First-principles data

With revTPSS, we obtain for AlInN2 [P-4m2] an energy of mixing from AlN and InN in the F-43m structure of 54.12 meV/atom.